Computed values

Cu2CoSiO5 in C2/m, neutral Si on the Co site, 36-atom cell by r2SCAN+rVV10 → calculated HOMO-LUMO gap 0.015 eV
Sn3Ge4S3Te4 in Cm, substitutional As on the Te site (site 1 of 4), 8.33% As by PBEsol → calculated HOMO-LUMO gap 0.000 eV
VGeO4 in I-4, neutral O vacancy, 30-atom cell by HSE06 → calculated HOMO-LUMO gap 1.250 eV, total magnetic moment per cell 5 Bohr magnetons, highest spin moment of any atom 0.885 Bohr magnetons
Lu2ZnO4 in C2/m, neutral native Lu interstitial, 28-atom cell by r2SCAN → calculated HOMO-LUMO gap 0.518 eV
TlSnCl3 in P-1, Ga substituting for Sn, 1 in 6 by HSE06 → calculated HOMO-LUMO gap 1.378 eV, total magnetic moment per cell 1 Bohr magnetons, highest spin moment of any atom 0.330 Bohr magnetons
ZrTiSnS6 in P3m1, substitutional Sc on the Ti site, 1 in 4 by r2SCAN+D3(BJ) → calculated HOMO-LUMO gap 0.000 eV
AlSn5Ge8Te14 in P1, close pair by HSE06 → calculated HOMO-LUMO gap 0.000 eV
Sr2CuZn2Sb3 in P63/mmc, substitutional Hg on the Cu site, 1 in 6 by HSE06 → calculated HOMO-LUMO gap 0.000 eV
In6GaP3As4 in R3m, substitutional Si on the As site (site 4 of 4), 1 in 16 by PBEsol (remark: doubtful: the moment doesn't fit the electron count, so bands are partly filled on this k-mesh) → calculated HOMO-LUMO gap 0.000 eV
Hg4Zn3Se2Te5 in Cm by HSE06 → calculated HOMO-LUMO gap 0.065 eV
Cd5HgS2Te4 in P3m1, substitutional Bi on the Te site (site 4 of 4), 1 in 12 by r2SCAN (remark: doubtful: the moment doesn't fit the electron count, so bands are partly filled on this k-mesh) → calculated HOMO-LUMO gap 0.000 eV
stannite Cu2CdGeSe4, substitutional Sn on the Cu site, 1 in 8 by HSE06 → calculated HOMO-LUMO gap 0.000 eV
P2S5 in C2/c, substitutional Ge on the P site, 1 in 8 by r2SCAN0 → calculated HOMO-LUMO gap 2.002 eV, total magnetic moment per cell 1 Bohr magnetons, highest spin moment of any atom 0.404 Bohr magnetons
Ca3Cu2Zn2P4 in P-3m1 by PBEsol → calculated HOMO-LUMO gap 0.000 eV
Ra2ScCuO4 in P4/mmm, substitutional Ti on the Sc site, 1 in 4 by DSH → calculated HOMO-LUMO gap 0.000 eV, total magnetic moment per cell 1 Bohr magnetons, highest spin moment of any atom 0.211 Bohr magnetons
In5Al2PAs6 in I-4m2, neutral In interstitial, 28-atom cell by HSE06 → calculated HOMO-LUMO gap 0.000 eV